DFT results

Q: What does TPSS give for Ru4YAs6P6 (space group R-3, no. 148) (remark: doubtful: it includes the strain energy of another functional's geometry)?
A: The mixing energy relative to YRu4P12 and YRu4As12 in the Im-3 structure is 29.18 meV per atom.